Calculated properties

## SrRuGa4 (space group Pmma), 99Ru Mössbauer spectrum
DFT-r2SCAN results
isomer shift (IS) at the Ru site relative to Ru metal: -0.35 mm/s
Ru Mössbauer quadrupole coupling constant e²qQ: 0.04 mm/s

## LaRuAl3 (space group P63/mmc), 99Ru Mössbauer spectrum
DFT-r2SCAN results
isomer shift (IS) at the Ru site relative to Ru metal: -0.24 mm/s
Ru Mössbauer quadrupole coupling constant e²qQ: -0.23 mm/s
Ru-site Vzz: -2.93 ×10²¹ V/m²
electric field gradient asymmetry η at the ruthenium nucleus: 0.00

## CsAg2RuBr8 (space group P-1), 99Ru Mössbauer spectrum
r²SCAN+rVV10 results
isomer shift (IS) at the Ru site relative to Ru metal: -0.45 mm/s
Ru Mössbauer quadrupole coupling constant e²qQ: -0.47 mm/s
Ru-site Vzz: -6.00 ×10²¹ V/m²
electric field gradient asymmetry η at the ruthenium nucleus: 0.56

## Sc4RuInGa2 (space group R-3m), 99Ru Mössbauer spectrum
DFT-r2SCAN results
isomer shift (IS) at the Ru site relative to Ru metal: -0.02 mm/s
Ru Mössbauer quadrupole coupling constant e²qQ: 0.45 mm/s
Ru-site Vzz: 5.85 ×10²¹ V/m²
electric field gradient asymmetry η at the ruthenium nucleus: 0.00

## Co3RuAl4 (space group No. 123), Ru-99 Moessbauer spectrometry
DFT-r2SCAN results
isomer shift (IS) at the Ru site relative to Ru metal: -0.34 mm/s
Ru Mössbauer quadrupole coupling constant e²qQ: 0.18 mm/s
Ru-site Vzz: 2.38 ×10²¹ V/m²
electric field gradient asymmetry η at the ruthenium nucleus: 0.91

## LaRuIrGa2 (space group I-4m2), 99Ru Mössbauer spectrum
DFT-r2SCAN results
isomer shift (IS) at the Ru site relative to Ru metal: -0.43 mm/s
Ru Mössbauer quadrupole coupling constant e²qQ: 0.58 mm/s
Ru-site Vzz: 7.55 ×10²¹ V/m²
electric field gradient asymmetry η at the ruthenium nucleus: 0.00

## HfRuIrAl (space group F-43m), 99Ru Mössbauer spectrum
DFT-r2SCAN results
isomer shift (IS) at the Ru site relative to Ru metal: -0.42 mm/s
Ru Mössbauer quadrupole coupling constant e²qQ: 0.00 mm/s

## SrLaNiRuO6 (space group No. 7), Ru-99 Moessbauer spectrometry
DFT-r2SCAN results
isomer shift (IS) at the Ru site relative to Ru metal: 0.02 mm/s
Ru Mössbauer quadrupole coupling constant e²qQ: 0.06 mm/s
Ru-site Vzz: 0.76 ×10²¹ V/m²
electric field gradient asymmetry η at the ruthenium nucleus: 0.96